DFT results

[DFT (PBEsol)] IrRh2Co4 (C2/m), (100) surface, 8.5 Å film: work function = 4.74 eV
[HSEsol] niobium disulfide (P-6m2, No. 187), isolated sheet, 3 layers: work function = 6.41 eV
[DFT (PBEsol)] (110)-oriented ZnIr4Fe surface (P4/mmm, No. 123), 7.6 Å film (remark: not the ground state): work function = 5.27 eV
[HISS] (001)-oriented MoV10 surface (C2/m, No. 12), 11.2 Å film: work function = 3.92 eV
[SG4] (010)-oriented NiTi2As surface (P21/m, No. 11), 7.1 Å film: work function = 3.65 eV
[DFT (PBEsol)] (110)-oriented ScCaSe2 surface (P4/mmm, No. 123), 8.4 Å film (remark: doubtful): work function = 2.72 eV
[MS-B86bl] TcAg2Br6 (R-3, No. 148), isolated sheet, 2 layers: work function = 5.75 eV
[BEEF-vdW] EuMg2, film with its surfaces parallel to the (10-10) planes, about 11 Å thick, with Sr for the outermost Eu: work function = 3.01 eV
[GAM] (010)-oriented Ga4Sr3 surface (Immm, No. 71), 11.8 Å film: work function = 2.98 eV
[hybrid DFT (HSE06)] (101)-oriented Th2Ge surface (I4/mcm, No. 140), 11.6 Å film: work function = 2.96 eV
[DFT (LDA)] Rh4NiZn (C2/m), (010) surface, 11.8 Å film: work function = 4.50 eV
[SOGGA] Zn2Ag2La, film with its surfaces parallel to the (100) planes, about 8 Å thick (on the ordered crystal's own axes): work function = 3.56 eV